## HfPd₅Sb in P4/mmm, tetragonal
DFT (r2SCAN) results
average Hf Bader charge: 1.87 e
average Pd Bader charge: -0.46 e
average Sb Bader charge: 0.43 e

## Mn₃FeTe₆ in R3, rhombohedral
DFT (r2SCAN) results
average Mn Bader charge: 0.93 e
average Fe Bader charge: 0.82 e
average Te Bader charge: -0.60 e

## CuAuO₂ in R3̄m, rhombohedral
DFT (r2SCAN) results
average Cu Bader charge: 1.39 e
average Au Bader charge: 0.55 e
average O Bader charge: -0.97 e

## ScGa3 in R-3m
DFT (r2SCAN) results
average Sc Bader charge: 1.43 e
average Ga Bader charge: -0.48 e

## MnS₂ in Pnnm, orthorhombic
DFT (r2SCAN) results
average Mn Bader charge: 1.31 e
average S Bader charge: -0.66 e

## Ca₃Mg₂In₉ in Immm, orthorhombic
DFT (r2SCAN) results
average Ca Bader charge: 1.37 e
average Mg Bader charge: 1.42 e
average In Bader charge: -0.77 e

## C₈H₉F₂N₃O₄ in P2₁, monoclinic
r2SCAN+rVV10 results
average C Bader charge: 0.89 e
average H Bader charge: 0.20 e
average O Bader charge: -1.18 e
average N Bader charge: -0.95 e
average F Bader charge: -0.67 e

## LiMn(AsO₄)(CO₃) in P2₁, monoclinic
r2SCAN+U results
average Li Bader charge: 0.92 e
average Mn Bader charge: 2.05 e
average C Bader charge: 2.38 e
average As Bader charge: 2.88 e
average O Bader charge: -1.18 e

## Sr₆Si₅N₂ in Pmmn, orthorhombic
DFT (r2SCAN) results
average Sr Bader charge: 1.36 e
average Si Bader charge: -0.76 e
average N Bader charge: -2.18 e

## MgAt₂O₆ in P2₁, monoclinic
DFT (r2SCAN) results
average Mg Bader charge: 1.77 e
average At Bader charge: 2.78 e
average O Bader charge: -1.22 e

## Ca₃Mg₂Zn₇ in R3̄m, rhombohedral
DFT (r2SCAN) results
average Ca Bader charge: 1.31 e
average Mg Bader charge: 1.36 e
average Zn Bader charge: -0.95 e

## Ti₃NiPd₃ in C2/m, monoclinic
DFT (r2SCAN) results
average Ti Bader charge: 1.34 e
average Ni Bader charge: -0.76 e
average Pd Bader charge: -1.09 e

## Ti3Cu3O in Fd-3m
DFT (r2SCAN) results
average Ti Bader charge: 1.26 e
average Cu Bader charge: -0.76 e
average O Bader charge: -1.50 e

## Zr₄InN in P2/m, monoclinic
DFT (r2SCAN) results
average Zr Bader charge: 0.76 e
average In Bader charge: -1.06 e
average N Bader charge: -1.99 e

## Cu2GaAlSe4 in I-42m
DFT (r2SCAN) results
average Cu Bader charge: 0.41 e
average Ga Bader charge: 1.07 e
average Al Bader charge: 2.19 e
average Se Bader charge: -1.02 e

## KIn4Br5 in I4/m
r2SCAN+rVV10 results
average K Bader charge: 0.83 e
average In Bader charge: 0.72 e
average Br Bader charge: -0.74 e